Computed values

Formula, Space group, System, Theory, Remark, Result
hydroxylated anatase TiO2 (001) facet with 4.7 singly coordinated OH groups per nm², -, "O atom (in HO2; bonded to O, and to Ti of the surface; accepting an H bond from O) of the adsorbed product of the step OH* + H2O2 → OOH* + H2O, coverage 0.78 per nm²", r²SCAN ΔSCF on r²SCAN+rVV10 geometries, the real surface's full reconstruction is left out; the product may have lower forms, initial-state part of the O 1s shift (relative to the substrate's own line) 1.37 eV
amorphous In-Ga-Zn-O (In:Ga:Zn = 1:4:1), -, "O atom (bonded to 1 In, 1 Ga and 1 Zn; 3.51 Å from the defect) at an O vacancy holding two H (charge +2; as one H on metal and a hydroxyl; the missing O was bonded to 2 Ga and 1 Zn; nearest metals Ga at 1.9 Å, Ga at 2.2 Å, Zn at 2.6 Å, Ga at 3.0 Å and Ga at 3.6 Å)", HSE06 on r²SCAN geometries, such values missed their lab check; a learned potential made the glass, quadrupole coupling C_Q of ¹⁷O 6.07 MHz
bare Cu2O(111), -, "band of the antisymmetric Cu-O stretch of O bonded to three Cu and Hf (one mode per cell) at the reacting site after the step HfCl4 → HfCl3* + Cl*, 1.2 nm² cell", r²SCAN+rVV10, such values missed their lab check in r2SCAN+rVV10; another termination may be more stable; the product may have lower forms, harmonic wavenumber 522 cm-1
α-Al2O3, -, "Y dopant on an Al site next to the O self-interstitial, charge +1, spin 1/2, about C1 symmetry, nucleus: O with 1 O at 1.32 Å, 1 Al at 1.79 Å and 1 Y at 2.45 Å, part of the defect and with the most spin", r²SCAN on HSE06 geometries, in a test radical the isotropic part was over 25% off the all-electron value, isotropic ¹⁷O hyperfine coupling a -58.0 MHz; axial ¹⁷O hyperfine coupling b (A∥ = a + 2b) -83.1 MHz
Zn on Hf's site near the interface of amorphous HfO2 on amorphous InGaZn4O7, -, "2.5 Å into the amorphous HfO2 from interface 1, at a site bonded to 7 O", hybrid DFT (HSE06), one site in one model; involves a charge at which the stack's own anions bond to each other; not converged with the cell's size; this method missed its lab check, effective correlation energy U (charge +1) -1.05 eV
amorphous In-Ga-Zn-O (In:Ga:Zn = 1:3:6), -, "In atom (bonded to 6 O; 3.59 Å from the defect) at interstitial H (charge -1; as H on metal; nearest metals Zn at 1.7 Å, Zn at 1.8 Å, Zn at 1.9 Å, Zn at 2.4 Å and Ga at 3.1 Å)", LAK on r²SCAN geometries, "such values missed their lab check, which had only other elements; a learned potential made the glass; usually not the lowest form at this charge; includes a lasting rearrangement of the glass", quadrupole coupling C_Q of ¹¹⁵In -198 MHz
"SiHCl3 adsorbed on the N(CH3)2-precovered, Si-terminated C54-TiSi2(111) surface (3.7 N(CH3)2/nm²)", -, 1.36 nm² cell, optB88-vdW//rev-vdW-DF2, the same calculation in rev-vdW-DF2 missed its lab check on clean surfaces, adsorption energy (negative if bound) -0.53 eV
amorphous In-Zn oxide (In:Zn = 1:5), -, "12 In atoms, defect-free, quenched sample 6", DFT (r2SCAN), not checked against measurements; a learned potential made the glass, standard deviation over atoms of the initial-state In 1s shift 0.23 eV; lowest initial-state In 1s binding-energy shift (relative to their mean) -0.40 eV; highest initial-state In 1s binding-energy shift (relative to their mean) 0.39 eV
GaAs, F-43m, "periodically ordered alloy containing 1 Sb_As per 4 As lattice sites, neutral Ga4As3Sb cell of symmetry P-43m, in tension along [111], other stresses relaxed", HSE06 on r²SCAN geometries, "not checked against measurements; a rough estimate, from a coarse k-mesh; earlier instabilities weren't tested", ideal tensile strength (estimated at r2SCAN's peak strain) 11.7 GPa
short-circuited TiN(111)/Al0.67Sc0.33N(0001)/TiN(111) capacitor with a wurtzite film and Ti-terminated electrodes, -, "8 cation planes thick, ordered alloy with zigzag chains of the rarer cation, rock-salt TiN strained to fit the film, abrupt single-domain model, polarized from bottom to top, with one added H atom in the layer of cation plane 4 from the bottom, one per 55 Å², neutral cell", r²SCAN+rVV10, not checked against measurements; the electrode is strained by up to 5.6%, distance from the added H to the nearest Sc (after relaxation) 2.19 Å; distance from the added H to the nearest N (after relaxation) 1.03 Å; distance from the added H to the nearest Al (after relaxation) 2.10 Å
amorphous oxide of Ga and Zn in the atomic ratio 2:1, -, "Ga atom (neighbours O at 1.82, 1.84 and 1.88 Å; H at 1.58 Å; nearest metal Zn at 2.90 Å; 1.58 Å from the defect) at an O vacancy with one H 4.1 Å away (charge -1; as H on metal; the missing O was bonded to 2 Ga and 1 Zn; the metals nearest to the vacant site are Zn at 1.3 Å, Ga at 1.4 Å, Ga at 2.5 Å, Ga at 3.3 Å and Ga at 3.7 Å)", r²SCAN ΔSCF, "not checked against measurements; a learned potential made the glass; metals trap two of the electrons; includes a lasting rearrangement of the glass; without the cell's charged background, about 0.2 eV higher per unit of positive charge", core-level Ga 2p binding-energy shift (relative to its element's mean in the defect-free film) -0.11 eV
bare Cu(100), -, "C atom (in C2H5Zn; bonded to 3 H and C) of the adsorbed product of the step ZnEt2 → ZnEt* + Et*, coverage 0.99 per nm²", r²SCAN on r²SCAN+rVV10 geometries, the product may have lower forms, "Bader charge of C (ground state) 0.01 e; Bader charge of C (with the core hole, counting its charge) -1.11 e; adsorbate's gain of Bader electrons with the core hole (which overstates the charge transfer) 0.56"
clean InAs (110), -, "reaction As4(g) → As4* (adsorption of a growth species), 1.57 nm² cell", RPBE//r²SCAN+rVV10, not checked against measurements, adsorption energy (negative if bound) 0.13 eV
glassy MgAl2O4, -, "one Ar atom, at one cell's bottleneck, in a ring of 4 Al, 1 Mg and 5 O atoms, centred 1.29 Å from the nearest atom of the undisturbed glass, closest contact Ar to Al 2.23 Å", transition-state theory on r²SCAN+rVV10, not checked against measurements; a learned potential made the glass; bonds of the glass change; a lower path may be missing; uncertain by an order of magnitude or more; a real film may be far more permeable, "log10 of the permeability in mol/(m s Pa) (that cell's, dilute gas, 25 °C) -105.5; log10 of the permeability in mol/(m s Pa) (that cell's, dilute gas, 200 °C) -71.8; log10 of the permeability in mol/(m s Pa) (that cell's, dilute gas, 400 °C) -54.7"
diamond cubic Si, Fd-3m, "substitutional N atom next to a substitutional S atom, net spin 0 μB at charge +1 and 1 μB at charge 0", hybrid DFT (HSE06), depends on the cell's size, transition level above valence band (+1/0) 1.07 eV; transition level below conduction band (+1/0) 0.07 eV
fully OH-covered Si-face 4H-SiC(0001) surface (one OH on each surface Si), -, "band of the bend of OH bonded to Si (9 modes per cell) at the reacting site before the step O-H* + MoO2Cl2 → O-MoO2Cl* + HCl, 1.0 nm² cell", r²SCAN+rVV10, an idealized termination, harmonic wavenumber of the band's lowest mode 990 cm-1; harmonic wavenumber of the band's highest mode 1054 cm-1; harmonic wavenumber (as seen by a field normal to the surface) 1054 cm-1; harmonic wavenumber (as seen by a field parallel to the surface) 1048 cm-1